Simulation summary

Task: estimate the LDA result for Al₂BP₂As (P3m1).
Answer: hole eff. mass (directional harmonic avg.) 0.289 m0, G_Hill 56.39 GPa, modulus of elasticity (Hill average) 141.9 GPa, elastic modulus C11 173.4 GPa and elastic modulus C12 52.78 GPa

Q: What does HSE06+D3(BJ) give for PN₂Br₅ (P1) (remark: doubtful)?
A: The hole eff. mass (directional harmonic avg.) is 1.561 m0.

Task: estimate the PBEsol result for Cs₂NaInCl₄ (P2/m).
Answer: hole eff. mass (directional harmonic avg.) 1.140 m0, G_Hill 7.28 GPa, modulus of elasticity (Hill average) 19.26 GPa, Voigt-Reuss-Hill Poisson ratio ν_VRH 0.323 and aggregate compressional wave velocity VP 2.862 km/s

Q: What does r²SCAN give for Rb2Ca2AsSb (P4mm) (remark: doubtful)?
A: The hole eff. mass (directional harmonic avg.) is 3.937 m0.

Task: estimate the r²SCAN result for Li₄NBr (R-3m) (remark: doubtful).
Answer: hole eff. mass (directional harmonic avg.) 1.036 m0

Task: estimate the PBEsol+U result for Cu₂MnSiSe₂Te₂ (Fmm2).
Answer: hole eff. mass (directional harmonic avg.) 0.236 m0 and largest atomic spin magnetic moment 4.540 μB

Task: estimate the HSE06 result for Ga2Al2P3N (P3m1) (remark: doubtful: the gap is so narrow that the bands may be inverted).
Answer: hole eff. mass (directional harmonic avg.) 0.297 m0

Q: What does r²SCAN give for NaMoGa₂F₆ (Fm-3m) (remark: doubtful)?
A: The hole eff. mass (directional harmonic avg.) is 7.093 m0.

Task: estimate the r²SCAN+D3(BJ)-ATM result for ordered K₀.₅Rb₀.₅HI₂ (I422).
Answer: hole eff. mass (directional harmonic avg.) 0.822 m0, maximum zone-centre vibrational frequency of the computational cell 773.4 1/cm and mixing energy relative to RbHI₂ and KHI₂ in the I4/mcm structure 2.481 meV atom⁻¹

Q: What does PBEsol+D3 give for Cs2BaSrCl6 (P4/m) (remark: doubtful)?
A: The hole eff. mass (directional harmonic avg.) is 1.614 m0.

Task: estimate the PBEsol result for KIF₆ (R-3).
Answer: hole eff. mass (directional harmonic avg.) 4.098 m0, G_Hill 5.76 GPa, modulus of elasticity (Hill average) 14.94 GPa, elastic modulus C11 22.56 GPa and elastic modulus C12 11.22 GPa

Task: estimate the LDA result for MgHfO₃ (Cmcm).
Answer: hole eff. mass (directional harmonic avg.) 0.835 m0